First-principles data

- amorphous InGaZnO4 quenched at 270 K/ps, O atom (bonded to 1 In, 1 Ga and 2 Zn; 3.96 Å from the defect) at interstitial H (charge +1; as a hydroxyl; nearest metals Ga at 2.3 Å, Ga at 2.7 Å, Zn at 2.7 Å, In at 2.8 Å and Zn at 3.0 Å): DFT-r2SCAN (remark: not checked against measurements; a learned potential made the glass; without the cell's charged background, about 0.2 eV higher per unit of positive charge; with the core hole its sign may differ) initial-state O 1s core-level binding energy shift relative to the O average in the defect-free film 0.88 eV, initial-state oxygen 1s core-electron binding energy minus that of the same atom without the defect 0.02 eV
- non-crystalline In2O3, O atom (bonded to 4 In; 3.03 Å from the defect) at an O vacancy (charge +2; the missing O was bonded to 3 In; nearest metals In at 2.4 Å, In at 2.6 Å, In at 2.8 Å, In at 3.8 Å and In at 3.9 Å): DFT-r2SCAN (remark: not checked against measurements; a learned potential made the glass; without the cell's charged background, about 0.2 eV higher per unit of positive charge; with the core hole its sign may differ) initial-state O 1s core-level binding energy shift relative to the O average in the defect-free film 0.66 eV, initial-state oxygen 1s core-electron binding energy minus that of the same atom without the defect 0.41 eV
- amorphous In-Ga-Zn-O (In:Ga:Zn = 1:1:4), O atom (bonded to 1 In, 1 Ga and 1 Zn; 3.68 Å from the defect) at interstitial H (charge +1; as a hydroxyl; nearest metals Zn at 2.3 Å, Ga at 2.5 Å, Zn at 2.5 Å, In at 2.6 Å and Zn at 2.9 Å): DFT-r2SCAN (remark: not checked against measurements; a learned potential made the glass; includes a lasting rearrangement of the glass; without the cell's charged background, about 0.2 eV higher per unit of positive charge; with the core hole its sign may differ) initial-state O 1s core-level binding energy shift relative to the O average in the defect-free film -0.31 eV, initial-state oxygen 1s core-electron binding energy minus that of the same atom without the defect 0.04 eV
- amorphous In-Ga-Zn-O (In:Ga:Zn = 3:2:1), O atom (bonded to 1 In, 1 Ga and 1 Zn; 3.27 Å from the defect) at interstitial H (charge -1; as a hydroxyl; nearest metals Zn at 2.5 Å, Ga at 2.5 Å, In at 2.7 Å, In at 2.8 Å and Ga at 3.0 Å): DFT-r2SCAN (remark: not checked against measurements; a learned potential made the glass; metals trap two of the electrons, and in HSE06 such forms are almost never as stable as charge +1; without the cell's charged background, about 0.2 eV higher per unit of positive charge; with the core hole its sign may differ) initial-state O 1s core-level binding energy shift relative to the O average in the defect-free film -0.44 eV, initial-state oxygen 1s core-electron binding energy minus that of the same atom without the defect -0.49 eV
- amorphous In-Ga-Zn-O (In:Ga:Zn = 1:2:1), O atom (bonded to 4 Zn; to 3 Zn without the defect; 2.32 Å from the defect) at an O vacancy holding two H (charge 0; as two H on metals; the missing O was bonded to 1 In, 2 Ga and 1 Zn; nearest metals Zn at 1.9 Å, Ga at 2.0 Å, In at 2.2 Å, Ga at 3.0 Å and Ga at 3.2 Å): DFT-r2SCAN (remark: not checked against measurements; a learned potential made the glass; includes a lasting rearrangement of the glass; with the core hole its sign may differ) initial-state O 1s core-level binding energy shift relative to the O average in the defect-free film -0.61 eV, initial-state oxygen 1s core-electron binding energy minus that of the same atom without the defect 0.11 eV
- amorphous In-Ga-Zn-O (In:Ga:Zn = 1:3:6), O atom (bonded to 2 Ga and 1 Zn; 2.97 Å from the defect) at interstitial H (charge -1; as H on metal; nearest metals Ga at 1.6 Å, Ga at 2.3 Å, Zn at 2.6 Å, Zn at 3.1 Å and Zn at 3.3 Å): DFT-r2SCAN (remark: not checked against measurements; a learned potential made the glass; usually not the lowest form at this charge; without the cell's charged background, about 0.2 eV higher per unit of positive charge; with the core hole its sign may differ) initial-state O 1s core-level binding energy shift relative to the O average in the defect-free film 0.30 eV, initial-state oxygen 1s core-electron binding energy minus that of the same atom without the defect -0.07 eV
- non-crystalline Ga2O3, O atom (neighbours Ga at 1.85 Å (which has 4 O), Ga at 1.86 Å (3 O), Ga at 1.95 Å (5 O); 2.91 Å from the defect) at an O vacancy holding one H (charge +1; as H on metal; the missing O was bonded to 3 Ga; nearest metals Ga at 1.7 Å, Ga at 2.5 Å, Ga at 2.6 Å, Ga at 3.6 Å and Ga at 3.6 Å): DFT-r2SCAN (remark: not checked against measurements; a learned potential made the glass; includes a lasting rearrangement of the glass; without the cell's charged background, about 0.2 eV higher per unit of positive charge; with the core hole its sign may differ) initial-state O 1s core-level binding energy shift relative to the O average in the defect-free film 0.23 eV, initial-state oxygen 1s core-electron binding energy minus that of the same atom without the defect -0.29 eV
- amorphous In-Ga-Zn-O (In:Ga:Zn = 3:1:2), O atom (bonded to 1 In and 3 Zn; 2.90 Å from the defect) at interstitial H (charge -1; as H on metal; nearest metals In at 1.8 Å, Ga at 2.2 Å, Zn at 2.3 Å, In at 3.1 Å and In at 3.3 Å): DFT-r2SCAN (remark: not checked against measurements; a learned potential made the glass; usually not the lowest form at this charge; without the cell's charged background, about 0.2 eV higher per unit of positive charge; with the core hole its sign may differ) initial-state O 1s core-level binding energy shift relative to the O average in the defect-free film 0.00 eV, initial-state oxygen 1s core-electron binding energy minus that of the same atom without the defect -0.12 eV
- amorphous In-Ga-Zn oxide (In:Ga:Zn = 4:2:3), O atom (bonded to 2 In and 2 Zn; 2.79 Å from the defect) at an O vacancy holding one H (charge +1; as H on metal; the missing O was bonded to 1 In, 1 Ga and 2 Zn; nearest metals Zn at 1.8 Å, Zn at 2.1 Å, In at 2.5 Å, Ga at 2.9 Å and Zn at 3.4 Å): DFT-r2SCAN (remark: not checked against measurements; a learned potential made the glass; without the cell's charged background, about 0.2 eV higher per unit of positive charge; with the core hole its sign may differ) initial-state O 1s core-level binding energy shift relative to the O average in the defect-free film 0.50 eV, initial-state oxygen 1s core-electron binding energy minus that of the same atom without the defect 0.23 eV
- amorphous In-Ga-Zn oxide (In:Ga:Zn = 1:3:2), O atom (bonded to 1 In and 2 Ga; 3.95 Å from the defect) at an O vacancy (charge 0; the missing O was bonded to 1 In, 1 Ga and 1 Zn; nearest metals Ga at 1.4 Å, Zn at 1.6 Å, In at 2.4 Å, Ga at 3.1 Å and In at 3.4 Å): DFT-r2SCAN (remark: not checked against measurements; a learned potential made the glass; with the core hole its sign may differ) initial-state O 1s core-level binding energy shift relative to the O average in the defect-free film -0.38 eV, initial-state oxygen 1s core-electron binding energy minus that of the same atom without the defect -0.05 eV
- amorphous In-Zn oxide (In:Zn = 5:1), O atom (bonded to 4 In; 2.99 Å from the defect) at interstitial H (charge -1; as a hydroxyl; nearest metals Zn at 2.5 Å, In at 2.6 Å, In at 2.8 Å, In at 2.9 Å and In at 2.9 Å): DFT-r2SCAN (remark: not checked against measurements; a learned potential made the glass; it may ionize in a larger cell; metals trap two of the electrons, and in HSE06 such forms are almost never as stable as charge +1; includes a lasting rearrangement of the glass; without the cell's charged background, about 0.2 eV higher per unit of positive charge; with the core hole its sign may differ) initial-state O 1s core-level binding energy shift relative to the O average in the defect-free film -0.43 eV, initial-state oxygen 1s core-electron binding energy minus that of the same atom without the defect -0.20 eV
- amorphous In-Ga-Zn-O (In:Ga:Zn = 2:2:1), O atom (bonded to 1 In, 1 Ga and 1 Zn; 3.51 Å from the defect) at interstitial H (charge +1; as a hydroxyl; nearest metals In at 2.3 Å, Ga at 2.6 Å, In at 2.6 Å, In at 2.7 Å and Ga at 2.9 Å): DFT-r2SCAN (remark: not checked against measurements; a learned potential made the glass; without the cell's charged background, about 0.2 eV higher per unit of positive charge; with the core hole its sign may differ) initial-state O 1s core-level binding energy shift relative to the O average in the defect-free film 0.05 eV, initial-state oxygen 1s core-electron binding energy minus that of the same atom without the defect 0.11 eV